DFT results

- hydrogen-terminated Si(001)-2×1 surface, in-plane strain −3.0% (positive = tensile), neutral Te atom on Si's site, 2.22 nm² slab cell: r2SCAN+rVV10 (remark: this method missed its lab check) ΔE$_{seg}$ (ninth layer to top layer, H of that site removed as ½ H$_2$), negative if favourable -1.67 eV